Calculated properties

CaSrSn2Se6 (Imm2) by r2SCAN → volume per atom 28 Å3/atom
MgCaAl4O8 (F-43m) by PBEsol → Poisson's ratio from the Hill-averaged bulk and shear moduli 0.334, aggregate compressional wave velocity VP 8.758 km/s, transverse acoustic velocity vT in polycrystalline form 4.372 km/s, Debye characteristic temperature from elastic data 673.8 K
Pb3Se2Te (C2/c), -1.6% biaxial strain in the (100) plane by PBE → maximum first-shell Te–neighbour separation r_max 3.249 Å, (100) out-of-plane strain 1.677 %
CoNi3Al4 (Im-3m) by r2SCAN → magnetic moment 0.2 μB per atom